First-principles data

Calculations on NaIrF5 [C2/c] with r2SCAN shifted to the HSE06 gap yield a b-axis refractive index at 589 nm of 1.64, a n(589 nm) at 24° from c of 1.66 and a refractive index at 589 nm in a direction 49° from the a axis of 1.66.

Calculations on Rb3Pa2PuTe6 [C2/m] with r2SCAN+rVV10 yield a net magnetic moment μ of 0.8 μB/atom.

With HSE06, we obtain for Li3Pm2YTe6 [C2/m] (remark: 4f levels left out) a calculated minimum direct energy gap of 2.10 eV, a calculated fundamental gap including spin–orbit effects of 1.16 eV and a calculated minimum direct band gap with spin-orbit coupling of 2.02 eV.

With HSE06, we obtain for PdCu4Si [C2/m] a calculated band gap of 0.0 eV.

Calculations on RhPdPt [P3m1] with r²SCAN yield a net magnetic moment μ of 0.5 μB/atom.

Calculations on Ba2GaNbO6 [R-3m] with r²SCAN yield a Bader partial charge averaged over Ba sites of 1.61 e, a Bader partial charge averaged over Ga sites of 1.95 e, a Bader partial charge averaged over Nb sites of 2.82 e and a Bader partial charge averaged over O sites of -1.33 e.

Calculations on CuAu2 [I4/mmm] with r²SCAN yield an electric field gradient V_zz at Cu of -0.70 ×10²¹ V/m², a η of the EFG at Cu of 0.00, an absolute value of the nuclear quadrupole coupling constant of copper of 3.73 MHz and a highest-frequency Cu NQR line of 1.86 MHz.

With r²SCAN, we obtain for Cu2B2SeS3 [C2] a C11 of 202 GPa, a C12 of 86.4 GPa, a C13 of 61.5 GPa, a C22 of 174 GPa, a C23 of 83.0 GPa and a C33 of 204 GPa.

With HSE06, we obtain for La3ScTe4 [Cmmm] a calculated band gap of 0.0 eV.

With r²SCAN, we obtain for Au4In2AlSn3 [P3m1] a calculated band gap of 0.0 eV.

Calculations on Zr5CoZn4 [P4/mmm] with r²SCAN yield a density of states at the Fermi energy of 0.48 per eV per atom.

Calculations on BaPtIn6 [P4/mmm] with r²SCAN yield a volume per atom of 26 Å³ per atom.